We ran DFT-r2SCAN on niobium (Nb) [Im3̄m] (tensile loading in the [100] direction, uniaxial stress state) (remark: past the first instability in r2SCAN) and found that its lateral strain ε_lat normal to the plane containing the load axis and [010] at 7.5% longitudinal tensile strain is -2.3 %, its lateral strain ε_lat normal to the plane containing the load axis and [010] at 10% longitudinal tensile strain is -3.0 %, its lateral strain ε_lat normal to the plane containing the load axis and [010] at 12.5% longitudinal tensile strain is -3.6 %, its lateral strain ε_lat normal to the plane containing the load axis and [010] at 15% longitudinal tensile strain is -4.3 %, its lateral strain ε_lat normal to the plane containing the load axis and [010] at 17.5% longitudinal tensile strain is -5.0 % and its lateral strain ε_lat normal to the plane containing the load axis and [010] at 18.8% longitudinal tensile strain is -5.5 %.
We ran DFT-r2SCAN on carbon (C) [Fd3̄m] (relaxed [100] tensile loading at a fixed hydrostatic pressure of 8 GPa, with the pressurized crystal as the stress and strain reference) and found that its transverse strain along [010] at 15% tensile strain is -0.5 %, its transverse strain along [010] at 17.5% tensile strain is -0.4 %, its transverse strain along [010] at 20% tensile strain is -0.2 %, its transverse strain along [010] at 22.5% tensile strain is 0.0 %, its transverse strain along [010] at 25% tensile strain is 0.3 % and its transverse strain along [010] at 27.5% tensile strain is 0.6 %.